DFT results

Task: estimate the r2SCAN meta-GGA result for Ru12Th11C18 in I-43m, #217.
Answer: ε2^inter(0.5 eV) 59, ε2^inter(0.75 eV) 42, ε2^inter(1 eV) 31, ε2^inter(1.25 eV) 23, ε2^inter(1.5 eV) 23 and ε2^inter(2 eV) 20

Q: What does r2SCAN meta-GGA give for Zn3PdIr2Zr3 in P-62m, #189?
A: The volume is 17.1 Å³ per atom.

Task: estimate the r2SCAN meta-GGA result for Zn9Ir4Ti11 in Cmmm, #65.
Answer: average net Bader charge per Ti atom 1.25 e, average net Bader charge per Ir atom -1.86 e and average net Bader charge per Zn atom -0.70 e

Q: What does r2SCAN+U give for V4O5F7 in P1, #1?
A: The hole effective mass at 34° from the normal to the ac plane is 2.8 mₑ, the effective mass of holes at 36° to the ab-plane normal is 13 mₑ and the hole effective mass at 35° from the a axis is 14 mₑ.

Q: What does r2SCAN meta-GGA give for AlNi8P2 in Immm, #71?
A: The volume is 10.9 Å³ per atom.

Task: estimate the r2SCAN meta-GGA result for ScCoSr2PO3 in P4/nmm, #129.
Answer: Curie temperature (Tc) 114 K, T_ord (mean field) 163 K, ΘCW 163 K and bandwidth of the spin-wave dispersion 203 meV
In experiments on it, the Curie-Weiss temperature is 6.8 K (polycrystal, Curie-Weiss fit).

Task: estimate the r2SCAN shifted to the HSE06 gap result for Zn2FeCaH8 in P-3, #147.
Answer: refractive index in the long-wavelength limit 2.22, electronic dielectric constant 4.92, 589 nm refractive index 2.29, long-wavelength Δn 0.009, birefringence at 589 nm 0.009 and Abbe coefficient 23

Q: What does r2SCAN meta-GGA give for Ga2Fe3Si3 in P-1, #2?
A: The silicon 3p occupation number per atom is 2.8 and the occupied Si 3p band center relative to the valence band maximum is -4.72 eV.